Compound; Symmetry; Functional; Theoretical band gap [eV]
Al3LaSrO7; Cmm2, No. 35; hybrid DFT (HSE06); 6.10
HgSe4; P3121, No. 152; hybrid DFT (HSE06); 1.83
SiTeS; P21/c; DFT (r2SCAN); 2.30
TaCuAg2S4; Pmn21, No. 31; hybrid DFT (HSE06); 2.12
beryllium phosphorus nitride; P21/m, No. 11; hybrid DFT (HSE06); 3.99
Zr2H3S2; R3m, No. 160; DFT (r2SCAN); 0.00
ordered Be2Ge0.5Si0.5Se2; R3m, No. 160; DFT (r2SCAN); 1.20
Ga2Ba3Ge4; C2/m, No. 12; DFT (r2SCAN); 0.00